We ran LAK + Landauer transport on W substituting for Al at the Σ3 (111)[1-10] symmetric tilt grain boundary in CsCl-type NiAl (7.04 solute atoms per nm²) (remark: the same calculation in r2SCAN missed its lab check on pure metals' clean boundaries; may not be converged) and found that its segregation-induced change in GB specific resistance is 0.792 fΩ m², its specific resistance is 1.51 fΩ m², its ⟨R⟩, average electron reflection probability is 61.9 % and its Landauer–Büttiker conductance per unit area is 0.4103 ×10¹⁵ S/m².
We ran r2SCAN+rVV10 on the band of the O-H stretch of weakly hydrogen-bonded OH bonded to Hf and Si (one mode per cell) at the reacting site after the step Al-O-H* + HfCl4 → Al-O-HfCl3* + HCl (earlier: AlMe3 monomer binds at O-H and loses Me as CH4, then H2O replaces the grafted group's Me with OH, releasing CH4 (twice)) on low-cristobalite SiO$_2$(101) (single-silanol coverage: 4.9 nm⁻²) (supercell cross-section 1.6 nm²) (remark: not checked against measurements; the product may have lower forms) and found that its IR intensity per cell from the dynamic dipole normal to the surface is 5.2 km/mol.